Computed values

[r2SCAN+rVV10 on rescaled rev-vdW-DF2 geometries] Pd_Mo defect 2.4 Å beneath the Si-terminated hexagonal MoSi2(10-11) surface (remark: the same calculation in rev-vdW-DF2 missed its lab check on pure metals): substitution energy (Pd taken from solid Pd, Mo returned to solid Mo) = 0.81 eV, segregation energy (from the like site 4.6 Å deep, negative if this site is favored) = -0.73 eV
[r2SCAN+rVV10 on rescaled rev-vdW-DF2 geometries] Sc_Pd in Pd(100) (site depth 1.9 Å) (remark: the same calculation in rev-vdW-DF2 missed its lab check on pure metals): substitution energy (Sc taken from solid Sc, Pd returned to solid Pd) = -4.10 eV, segregation energy (from the like site 3.9 Å deep, negative if this site is favored) = -0.22 eV
[rev-vdW-DF2] Rh substituting for one Co atom in the top layer of Co/Si-terminated CoSi2(110) (remark: this method missed its lab check on pure metals): substitution energy (Rh taken from solid Rh, Co returned to ferromagnetic solid Co) = -0.75 eV, segregation energy (from the like site 3.8 Å deep, negative if this site is favored) = -0.79 eV
[BEEF-vdW on rescaled rev-vdW-DF2 geometries] one H atom replacing an Si atom in the topmost plane of the CsCl-type RuSi(110) surface terminated by both Ru and Si, H off-centre in the vacancy, vacancy formation energy included (remark: the same calculation in rev-vdW-DF2 missed its lab check on pure metals): substitution energy (H taken from gaseous ½ H2, Si returned to solid Si) = 1.61 eV, segregation energy (from the like site 4.2 Å deep, negative if this site is favored) = -0.31 eV
[PBEsol on r2SCAN geometries] substitutional In on the W site in amorphous W39Si23N38, mean across local environments, one per site (remark: not checked against measurements; a learned potential made the glass): substitution energy (against bulk In and bulk W) = 1.27 eV
[rev-vdW-DF2] Sn_Si in NiSi(010) (Ni/Si-terminated, site depth 1.6 Å), unit cell with b < a < c (remark: this method missed its lab check on pure metals; metastable, as a structure with a displaced host atom lies lower): substitution energy (Sn taken from solid α-Sn, Si returned to solid Si) = 1.29 eV, segregation energy (from the like site 5.0 Å deep, negative if this site is favored) = -0.01 eV
[r2SCAN+rVV10 on rescaled rev-vdW-DF2 geometries] platinum replacing one tantalum atom 0.9 Å below the nitrogen-terminated (10-11) face of ε-phase TaN (remark: the same calculation in rev-vdW-DF2 missed its lab check on pure metals; a host atom moved far off its site): substitution energy (Pt taken from solid Pt, Ta returned to solid Ta) = 2.26 eV, segregation energy (from the like site 3.3 Å deep, negative if this site is favored) = -1.83 eV
[BEEF-vdW on rescaled rev-vdW-DF2 geometries] Rh in place of one Zr atom 4.6 Å below the Si-terminated ZrSi2(021) surface, axes c < a < b (remark: the same calculation in rev-vdW-DF2 missed its lab check on pure metals): substitution energy (Rh taken from solid Rh, Zr returned to solid Zr) = 2.36 eV
[PBEsol on r2SCAN geometries] substitutional Zr on the Ni site in amorphous Ni60Nb40, mean across local environments, one per site (remark: not checked against measurements; a learned potential made the glass; only 2 sites gave a value): substitution energy (against bulk Zr and bulk Ni) = 1.05 eV
[BEEF-vdW on rescaled rev-vdW-DF2 geometries] Zr in place of one Cu atom 5.4 Å below the Cu(100) surface (remark: the same calculation in rev-vdW-DF2 missed its lab check on pure metals): substitution energy (Zr taken from solid Zr, Cu returned to solid Cu) = 0.32 eV
[r2SCAN+rVV10 on rescaled rev-vdW-DF2 geometries] Ir_W in W(100) (site depth 3.1 Å) (remark: the same calculation in rev-vdW-DF2 missed its lab check on pure metals): substitution energy (Ir taken from solid Ir, W returned to solid W) = 1.05 eV, segregation energy (from the like site 4.6 Å deep, negative if this site is favored) = 0.52 eV
[BEEF-vdW on rescaled rev-vdW-DF2 geometries] Rh_Co defect 0.1 Å beneath the Co/Si-terminated (100) surface of CoSi (remark: the same calculation in rev-vdW-DF2 missed its lab check on pure metals; the clean slab may be magnetic): substitution energy (Rh taken from solid Rh, Co returned to ferromagnetic solid Co) = -0.81 eV
[PBEsol on r2SCAN geometries] substitutional Li on the W site in amorphous W39Si23N38, mean across local environments, one per site (remark: not checked against measurements; a learned potential made the glass): substitution energy (against bulk Li and bulk W) = -0.44 eV
[RPBE on rescaled rev-vdW-DF2 geometries] Si-terminated (112) slab of tetragonal WSi2 with Zr substituted at one Si site 4.4 Å below the surface (remark: the same calculation in rev-vdW-DF2 missed its lab check on pure metals): substitution energy (Zr taken from solid Zr, Si returned to solid Si) = 1.41 eV
[RPBE on rescaled rev-vdW-DF2 geometries] Rh in place of one Si atom 5.1 Å below the Si-terminated C49-TiSi2(021) surface, axes a < c < b (remark: the same calculation in rev-vdW-DF2 missed its lab check on pure metals; the real surface would probably be partly covered by its own adatoms): substitution energy (Rh taken from solid Rh, Si returned to solid Si) = -0.04 eV
[RPBE on rescaled rev-vdW-DF2 geometries] Rh in place of one Si atom 2.6 Å below the Si-terminated MnP-type RhSi(011) surface, axes b < a < c (remark: the same calculation in rev-vdW-DF2 missed its lab check on pure metals): substitution energy (Rh taken from solid Rh, Si returned to solid Si) = 2.98 eV, segregation energy (from the like site 4.2 Å deep, negative if this site is favored) = -0.23 eV
[BEEF-vdW on rescaled rev-vdW-DF2 geometries] H_Si defect 3.4 Å beneath the Si/Ti-terminated (210) surface of TiSi, axes b < c < a, H sits at the side of the vacancy, whose formation is included (remark: the same calculation in rev-vdW-DF2 missed its lab check on pure metals): substitution energy (H taken from gaseous ½ H2, Si returned to solid Si) = 1.94 eV, segregation energy (from the like site 5.0 Å deep, negative if this site is favored) = -0.06 eV
[RPBE on rescaled rev-vdW-DF2 geometries] Sc in place of one Si atom 3.5 Å below the Ni-terminated δ-Ni2Si(100) surface, axes b < a < c (remark: the same calculation in rev-vdW-DF2 missed its lab check on pure metals; the clean slab may be magnetic): substitution energy (Sc taken from solid Sc, Si returned to solid Si) = 0.91 eV
[r²SCAN] substitutional Si on the Ni site in amorphous Ni60Nb40, mean across local environments, one per site (remark: not checked against measurements; a learned potential made the glass; only 2 sites gave a value): substitution energy (against bulk Si and bulk Ni) = -0.98 eV
[RPBE on rescaled rev-vdW-DF2 geometries] one niobium atom incorporated on the tantalum sublattice of TaSi2 at 4.2 Å below the silicon-terminated (10-12) face (remark: the same calculation in rev-vdW-DF2 missed its lab check on pure metals): substitution energy (Nb taken from solid Nb, Ta returned to solid Ta) = -0.23 eV
[RPBE on rescaled rev-vdW-DF2 geometries] Pd-doped stepped Rh(211) (one dopant atom on the Rh site 2.2 Å below the surface) (remark: the same calculation in rev-vdW-DF2 missed its lab check on pure metals): substitution energy (Pd taken from solid Pd, Rh returned to solid Rh) = 0.27 eV, segregation energy (from the like site 4.5 Å deep, negative if this site is favored) = -0.04 eV
[r²SCAN] substitutional Nb on the W site in amorphous W50Si20N30, mean across local environments, one per site (remark: not checked against measurements; a learned potential made the glass): substitution energy (against bulk Nb and bulk W) = -1.26 eV
[RPBE on r2SCAN geometries] substitutional Y on the W site in amorphous W50Si20N30, mean across local environments, one per site (remark: not checked against measurements; a learned potential made the glass; the glass settled further at some sites): substitution energy (against bulk Y and bulk W) = -0.46 eV
[PBEsol on r2SCAN geometries] substitutional P on the Zr site in amorphous ZrB2, mean across local environments, one per site (remark: not checked against measurements; a learned potential made the glass): substitution energy (against bulk P and bulk Zr) = 2.97 eV